| Crystal | Space group | Theory | Result |
|---|---|---|---|
| Ca2Ag5Au4 | Fmmm | r²SCAN | width of the hyperbolic region 0.00 eV; average imaginary part of the interband relative permittivity (800–2500 nm) 29 |
| monoclinic Ba5GeBr5 | C2/m, #12 | r2SCAN+rVV10 | occupation n_4p per Br atom 5.8; occupied Br 4p band centre relative to E_F -5.88 eV |